Q: What does ωB97X-D3(BJ) give for the saddle point for the gas-phase TiF4 + Al(CH3)3 → Ti(CH3)F3 + Al(CH3)2F ligand-exchange reaction (2-step reaction in the singlet state, step 2)?
A: The r(Al–F) for the bond made in the reaction is 1.71 angstrom and the Mayer bond order for the aluminum–fluorine bond established in the course of the reaction is 0.81.

Q: What does PBEsol give for RuAl (CsCl prototype), Σ3 (112)[1-10] symmetric tilt grain boundary, Mo on Al site (A = 0.87 nm² per solute) (remark: not checked against measurements)?
A: The solute-induced change in the work of separation per solute atom in the Rice-Wang model, solute staying where cleavage leaves it (negative = embrittling) is 1.02 eV.

Task: estimate the transition-state theory on r²SCAN+rVV10 result for the reaction O-H* + MoO2Cl2 → O-MoO2Cl* + HCl at a full inhibitor layer of trimethoxy(propyl)silane (bound by Si(nPr)(OMe)3 + H* → SiC5H13O2* + CH4O; 1.8 per nm²), less one molecule per cell, on O-covered TiN(111) (1 ML O in the sites the next N layer would occupy), 1/3 of the O carrying H (1.62 nm² supercell, gas pressure 10 Pa) (remark: not checked against measurements; from a constrained structure, not a true saddle; the products lie above the transition state; with estimated vibrations).
Answer: log10 of the net turnover frequency in s⁻¹ at 250 °C, neglecting competing reactions 4.2, log10 of the net turnover frequency in s⁻¹ at 400 °C, neglecting competing reactions 4.1 and log10 of the net turnover frequency in s⁻¹ at 550 °C, neglecting competing reactions 4.0

Task: estimate the RPBE//rev-vdW-DF2 result for the reaction Ru(C6H6)(chd)* → Ru(cyclo[CCHCHCHCHCH])(chd)* + H* on Ru(0001) precovered with 7.5 O per nm² (1.59 nm² cell, chd: 1,3-cyclohexadiene) (remark: the barrier may be too high, as the path starts above the reactants' lowest state; any barrier to entering the layer is left out).
Answer: transition-state energy referenced to the vapor-phase reactant 1.47 eV

Q: What does rev-vdW-DF2 give for surface-bound CH3C on silicon-terminated CoSi2(111)?
A: The minimum adsorbate–surface C–Co distance is 1.79 angstrom, the minimum adsorbate–surface C–Si distance is 1.85 angstrom, the intramolecular C–C bond length of the adsorbed species is 1.47 angstrom and the d_max(C-H) within the adsorbate is 1.11 angstrom.

Task: estimate the PBEsol result for Ca5Au2 in C2/c (r²SCAN geometry, b < c < a setting).
Answer: ρλ (constant λ, from direction-averaged σ) 22.9 ×10⁻¹⁶ Ω m²

Task: estimate the r²SCAN+rVV10 result for the band of the bend of OH bonded to Si (mixed with the Si-O stretch of OH bonded to Si; 3 modes per cell) at the reacting site after the step O-H* + HfBr4 → O-HfBr3* + HBr on α-cristobalite SiO2(101) with 4.9 single silanols per nm² (1.6 nm² cell) (remark: not checked against measurements; the product may have lower forms; less sure, as it couples to atoms that were held).
Answer: IR intensity per cell from the dynamic dipole normal to the surface 110 km/mol

Task: estimate the r2SCAN result for titanium disilicide (TiSi2) in Fddd (cell axes in order of increasing length a, b, c) (remark: not checked against measurements).
Answer: area-normalized bulk ballistic conductance G_bal/A along [100] at room temperature 0.669 ×10¹⁵ S/m²

Task: estimate the transition-state theory on rev-vdW-DF2//r²SCAN+rVV10 result for the reaction Ru(CO)3(tmm·H)* + H2 → RuH(CO)3* + tmm·H2 on β-Si3N4(0001) with 6.0 OH and 6.0 NH per nm², carrying the product of O-H* + Ru(tmm)(CO)3 → O-Ru(CO)3(tmm·H)* (1.50 nm² supercell, gas pressure 10 Pa) (remark: not checked against measurements; the slab has a lower form; with estimated vibrations).
Answer: log10 of the net turnover frequency in s⁻¹ at 150 °C, neglecting competing reactions -11.1, log10 of the net turnover frequency in s⁻¹ at 250 °C, neglecting competing reactions -8.4, log10 of the net turnover frequency in s⁻¹ at 350 °C, neglecting competing reactions -6.6 and log10 of the net turnover frequency in s⁻¹ at 450 °C, neglecting competing reactions -5.3

Q: What does HSE06 on r²SCAN geometries give for an O atom (bonded to 4 Zn; 3.26 Å from the defect) at an O vacancy (charge 0; the missing O was bonded to 2 Ga and 2 Zn; nearest metals Zn at 1.7 Å, Ga at 1.8 Å, Ga at 1.8 Å, Zn at 2.6 Å and Zn at 3.1 Å) in amorphous Ga-Zn oxide (Ga:Zn = 1:1) (remark: such values missed their lab check; a learned potential made the glass)?
A: The ¹⁷O quadrupole coupling constant (C_Q) is 1.60 MHz.

Q: What does HSE06 on r²SCAN+rVV10 geometries give for Al-substituted m-phase ZrO2 (P21/c) with an Al cation fraction of 6.25% and a compensating O-vacancy fraction of 1.56% (no applied stress, one SQS realization with cell contents Zr30Al2O63) (remark: not checked against measurements)?
A: The relative energy with respect to the ferroelectric Pca2_1 phase is -58.2 meV per formula unit.

Q: What does PBEsol give for BaMg2Sn2 in P4/nmm (relaxed using the r2SCAN functional)?
A: The a-axis ρ₀λ figure of merit in the constant-mean-free-path approximation is 29.6 ×10⁻¹⁶ Ω m², the c-axis ρ₀λ figure of merit in the constant-mean-free-path approximation is 250 ×10⁻¹⁶ Ω m² and the ρλ (constant λ, from direction-averaged σ) is 41.9 ×10⁻¹⁶ Ω m².

Q: What does LAK on r²SCAN geometries give for an H atom (neighbours In at 1.89 Å (which has 5 O), In at 2.00 Å (5 O); nearest O at 2.52 and 2.55 Å) at interstitial H (charge -1; as H on metal; nearest metals In at 1.9 Å, In at 2.0 Å, Zn at 2.5 Å, Ga at 2.7 Å and Zn at 3.1 Å) in amorphous In-Ga-Zn-O (In:Ga:Zn = 2:2:1) (remark: such values missed their lab check, which had only other elements; a learned potential made the glass; usually not the lowest form at this charge; includes a lasting rearrangement of the glass)?
A: The C_Q(²H) is 0.040 MHz and the η (EFG) is 0.78.

Q: What does B2GP-PLYP-D3(BJ)//ωB97X-D3(BJ) give for gaseous Me2CO (name: acetone)?
A: The ionisation energy (vertical) is 9.77 eV and the adiabatic ionization energy (AIE) is 9.63 eV.

Q: What does transition-state theory on HSE06//r²SCAN+rVV10 give for a single Si adatom on Si(111), with one H on each top Si atom (remark: the same calculation in r2SCAN+rVV10 missed its lab check on barriers; it has partly or wholly broken a bond of the surface; the prefactor is assumed, and may be tenfold off)?
A: The hopping rate per path in the easiest direction at 25 °C is 8.3e-10 s⁻¹, the hopping rate per path in the easiest direction at 100 °C is 2.6e-05 s⁻¹, the hopping rate per path in the easiest direction at 250 °C is 3.7 s⁻¹ and the hopping rate per path in the easiest direction at 400 °C is 2900 s⁻¹.

Task: estimate the PBEsol result for polar orthorhombic (Pca21) HfO2 with Sr on 6.25% of the cation sites and compensating vacancies on 3.12% of the O sites ((001) film at 0% biaxial strain, one quasi-random Hf30Sr2O62 cell, single domain, axis 1 the long one and 3 along the polarization as counted from fluorite) (remark: not checked against measurements).
Answer: C11 348 GPa, C22 345 GPa, C33 351 GPa, C23 116 GPa, C13 111 GPa and C12 136 GPa

Task: estimate the optB88-vdW//rev-vdW-DF2 result for cyclo-C(CH2CH3)(SiI3)CHCHCHCH adsorbed on the Ni/Si-terminated NiSi(111) surface (remark: the same calculation in rev-vdW-DF2 missed its lab check).
Answer: adsorption energy, with more negative values meaning stronger binding -1.86 eV and ΔE_form (ref. CH4(g), SiH4(g), HI(g), H2(g)) 3.03 eV

Task: estimate the PBEsol ΔSCF on r²SCAN+rVV10 geometries result for an Al atom (bonded to C, and to 2 O of the surface) of intact adsorbed AlMe on hydroxylated α-Al2O3(0001), with 15.3 bridging OH per nm² (coverage 0.73 per nm²) (remark: its lab check passed, but had no case like this; its calibration, in a metal, may not carry over; at best metastable, as a reacted form is lower; a bond of the surface opens).
Answer: Al 2p3/2 binding energy (referenced to the vacuum level of the adsorbate-free surface, calibrated to one measured line) 76.12 eV

Q: What does r²SCAN-D4//ωB97X-D3(BJ) give for dissociative electron attachment to gas-phase Ti(SH) giving SH⁻ and Ti (remark: not checked against measurements; a ground state's spin is unsure)?
A: The Eth (thermochemical, 0 K) is 1.70 eV.

Task: estimate the r2SCAN result for a Si vacancy near the interface of SiO2 on the polar faces of 4H-SiC (0.7 Å into the 4H-SiC from interface 1, the Si face, (0001), of 4H-SiC against SiO2, at a site bonded to 3 C + 1 O) (remark: one site in one model; the defect moves or rebonds away from this site; includes a wider rearrangement of the stack; not converged with the cell's size; the same calculation in HSE06 missed its lab check).
Answer: thermodynamic transition level ε(0/-2) relative to the 4H-SiC valence band maximum 1.64 eV

Q: What does B2GP-PLYP-D3(BJ)//ωB97X-D3(BJ) give for the gas-phase dissociation SMe → H2CS + H (parent molecule: methanethiyl radical) (remark: not checked against measurements)?
A: The BDE(0 K) is 2.20 eV.

Q: What does rev-vdW-DF2//r²SCAN+rVV10 give for H2S adsorbed on aminated monoclinic HfO2(001), with 3.8 bridging NH2 and 3.8 bridging OH per nm² (coverage 0.95 per nm², intact) (remark: not checked against measurements; the surface is metastable, as it has a lower form)?
A: The Ead (negative values indicate attraction to the surface) is -0.42 eV.

Task: estimate the HSE06 on r²SCAN geometries result for an H atom (neighbours Ga at 1.65 Å (which has 3 O), Zn at 1.75 Å (3 O); nearest O at 2.69 and 2.75 Å; H at 2.27 Å) at an O vacancy holding two H (charge +1; as two H on metals; the missing O was bonded to 2 In, 1 Ga and 1 Zn; nearest metals Ga at 1.7 Å, Zn at 2.0 Å, In at 2.6 Å, In at 2.9 Å and Ga at 3.1 Å) in a-InGaZnO4 (low density, 5.53 g/cc) (remark: a learned potential made the glass; the structure isn't a minimum in HSE06; this form is never the stable one in HSE06).
Answer: Fermi contact term of the ¹H hyperfine interaction 36.3 MHz, ¹H A-tensor principal value (smallest by absolute value) 31.5 MHz, ¹H HFCC (intermediate-magnitude principal component) 32.6 MHz and ¹H A-tensor principal value (largest by absolute value) 44.8 MHz

Task: estimate the r²SCAN+rVV10 result for interstitial Cu in wurtzite CdS in P63mc.
Answer: Bader charge on Cu for defect charge state q = +1 0.44 e